Calculated properties

the ScSn2/silicon (100) metal-semiconductor junction was studied in r2SCAN with HSE06 band edges (remark: this method failed its lab check), where its electron Schottky barrier equals 0.12 eV and its hole Schottky barrier equals 1.00 eV.

Within r2SCAN with HSE06 band edges, the silver/cadmium selenide (10-10) metal-semiconductor junction (remark: this method failed a lab check: a barrier's change between two contacts on one III–V crystal; this method failed a lab check: a barrier's change between two nitrides or other such compounds on Si or Ge) is found to have an electron Schottky barrier of 0.02 eV and a hole Schottky barrier of 1.39 eV. Experimentally, Ag on CdSe has a Schottky barrier for electrons of 0.43 eV (300 K).

aluminum antimonide (110) (F-43m) covered by trinickel phosphide (110) (I-4) was studied in r2SCAN+rVV10 with HSE06 band edges (remark: this method failed a lab check: a barrier's change between two metals on one substrate), where its electron Schottky barrier equals 0.94 eV and its hole Schottky barrier equals 0.61 eV.

lanthanum phosphide (100) (Fm-3m) covered by niobium nitride (10-12) (P-6m2) was studied in r2SCAN+rVV10 with HSE06 band edges (remark: this method failed a lab check: a barrier's change between two metals on one substrate), where its electron Schottky barrier equals -0.41 eV and its hole Schottky barrier equals 0.49 eV.

Within r2SCAN+rVV10 with HSE06 band edges, carbon (100) (Fd-3m) covered by Nb4N5 (001) (I4/m) (remark: this method failed a lab check: a barrier's change between two metals on one substrate) is found to have an electron Schottky barrier of 4.20 eV and a hole Schottky barrier of 1.10 eV.

HfSn on 4H-SiC(0001) was studied in r2SCAN with HSE06 band edges (remark: this method failed its lab check), where its electron Schottky barrier equals 0.96 eV and its hole Schottky barrier equals 2.18 eV.

a sodium (110) coating on carbon (111) (diamond type) was studied in r2SCAN+rVV10 with HSE06 band edges, where its electron Schottky barrier equals 3.60 eV.

Within r2SCAN+rVV10 with HSE06 band edges, zinc aluminate (110) (Fd-3m) covered by niobium phosphide (101) (I41md) (remark: this method failed a lab check: a barrier's change between two metals on one substrate) is found to have an electron Schottky barrier of 2.41 eV and a hole Schottky barrier of 3.63 eV.

GeAsSe (001) (Pnna) covered by Zr3AlN (021) (Cmcm) was studied in r2SCAN+rVV10 with HSE06 band edges (remark: this method failed a lab check: a barrier's change between two metals on one substrate), where its electron Schottky barrier equals 1.21 eV and its hole Schottky barrier equals 1.07 eV.

TaPd3 on β-Ga2O3(001) was studied in r2SCAN with HSE06 band edges (remark: this method failed its lab check), where its electron Schottky barrier equals 0.49 eV and its hole Schottky barrier equals 3.69 eV.

Within r2SCAN with HSE06 band edges, the ditantalum boride/silicon (110) metal-semiconductor junction (remark: this method failed its lab check) is found to have an electron Schottky barrier of 0.35 eV and a hole Schottky barrier of 0.77 eV.

Within r2SCAN with HSE06 band edges, the nickel monoaluminide/cadmium telluride (001) metal-semiconductor junction (remark: this method failed a lab check: a barrier's change between two contacts on one III–V crystal; this method failed a lab check: a barrier's change between two nitrides or other such compounds on Si or Ge) is found to have an electron Schottky barrier of 0.32 eV and a hole Schottky barrier of 0.92 eV.

H as an interstitial at the interface of Ti(0001) on 4H-SiC(0001) (3.05×10¹⁴ per cm²) was studied in r²SCAN (remark: the cell has a built-in field; an idealized interface; this method failed its lab check on Si and Ge), where its barrier height for electrons (ΦB,n) equals 0.91 eV and its p-type SBH equals 1.69 eV.

a titanium nitride (001) coating on spinel-type zinc gallate (001) was studied in r2SCAN+rVV10 with HSE06 band edges, where its electron Schottky barrier equals -0.19 eV.

Within r2SCAN with HSE06 band edges, the C49-TiSi2/silicon (100) metal-semiconductor junction, with interfacial Cl (remark: this method failed its lab check) is found to have an electron Schottky barrier of 0.58 eV and a hole Schottky barrier of 0.53 eV.

Within r2SCAN+rVV10 with HSE06 band edges, Pm-3m LuPd(100) on I41/amd TiO2(112) (remark: this method failed a lab check: a barrier's change between two metals on one substrate) is found to have an electron Schottky barrier of 0.21 eV and a hole Schottky barrier of 3.38 eV.

the NbIr3/O-terminated diamond (100) metal-semiconductor junction was studied in r2SCAN with HSE06 band edges (remark: this method failed its lab check), where its electron Schottky barrier equals 3.32 eV and its hole Schottky barrier equals 1.97 eV.

Within r2SCAN+rVV10 with HSE06 band edges, a tungsten (110) coating on hafnium oxide (001) (tetragonal zirconia type) is found to have an electron Schottky barrier of 2.10 eV.

Within r2SCAN with hybrid band edges, amorphous Y0.6B0.4O1.29N0.14 deposited on 4H-SiC (remark: a learned potential made the glass; this method failed a lab check: barrier for electrons) is found to have a CBO (Y0.6B0.4O1.29N0.14 − 4H-SiC) of 0.971 eV.

the 1L molybdenum ditelluride/chromium (100) interface was studied in r2SCAN+rVV10 with HSE06 band edges (remark: the sheet didn't stay whole; this method failed a lab check: a barrier's change between two contacts, against spectra), where its electron Schottky barrier equals 0.68 eV and its hole Schottky barrier equals 0.696 eV.

Sc(0001) on AlN(11−20) (wurtzite structure) was studied in r2SCAN+rVV10 with HSE06 band edges, where its electron Schottky barrier equals 2.15 eV.

Ni(111) on AlF3(11−20) (rhombohedral trifluoride structure) was studied in r2SCAN+rVV10 with HSE06 band edges, where its electron Schottky barrier equals 1.89 eV.

Within r2SCAN+rVV10 with HSE06 band edges, yttrium nitride (100) (Fm-3m) covered by pentatitanium trisilicide (10-10) (P63/mcm) (remark: this method failed a lab check: a barrier's change between two metals on one substrate) is found to have an electron Schottky barrier of -0.22 eV and a hole Schottky barrier of 1.29 eV.

the platinum silicide/c-BN (001) metal-semiconductor junction was studied in r2SCAN with HSE06 band edges (remark: this method failed its lab check), where its electron Schottky barrier equals 3.33 eV and its hole Schottky barrier equals 2.45 eV.

the scandium phosphide/4H-SiC (000-1) metal-semiconductor junction was studied in r2SCAN with HSE06 band edges (remark: this method failed its lab check), where its electron Schottky barrier equals 2.08 eV and its hole Schottky barrier equals 1.06 eV.

Within r2SCAN with hybrid band edges, amorphous Hf0.8Si0.2O2 on Si3Ge (remark: a learned potential made the glass; this method failed its lab check) is found to have a CBO (Hf0.8Si0.2O2 − Si3Ge) of 2.032 eV and a VBO (Si3Ge − Hf0.8Si0.2O2) of 3.651 eV.

zinc rhodium oxide (110) (Fd-3m) covered by tungsten carbide (10-10) (P-6m2) was studied in r2SCAN+rVV10 with HSE06 band edges (remark: this method failed a lab check: a barrier's change between two metals on one substrate), where its electron Schottky barrier equals 1.47 eV and its hole Schottky barrier equals 1.47 eV.

the 1L platinum ditelluride/antimony (0001) interface was studied in r2SCAN+rVV10 with HSE06 band edges (remark: this method failed a lab check: a barrier's change between two contacts, against spectra), where its electron Schottky barrier equals 0.412 eV and its hole Schottky barrier equals 0.239 eV.

the Hf2Cu/β-Ga2O3 (100) metal-semiconductor junction was studied in r2SCAN with HSE06 band edges (remark: this method failed its lab check), where its electron Schottky barrier equals -0.06 eV and its hole Schottky barrier equals 4.25 eV.

Within r2SCAN+rVV10 with HSE06 band edges, zinc phosphide (001) (P42/nmc) covered by TmMg (100) (Pm-3m) (remark: this method failed a lab check: a barrier's change between two metals on one substrate; 4f levels left out) is found to have an electron Schottky barrier of 0.36 eV and a hole Schottky barrier of 0.81 eV.

Fm-3m Cu(111) on P-3m1 Pr2O2S(0001) was studied in r2SCAN+rVV10 with HSE06 band edges (remark: this method failed a lab check: a barrier's change between two metals on one substrate; 4f levels left out), where its electron Schottky barrier equals 1.36 eV and its hole Schottky barrier equals 2.52 eV.

the 1L gallium(II) sulfide/palladium (111) interface was studied in r2SCAN+rVV10 with HSE06 band edges (remark: this method failed a lab check: a barrier's change between two contacts, against spectra), where its electron Schottky barrier equals 1.148 eV and its hole Schottky barrier equals 2.126 eV.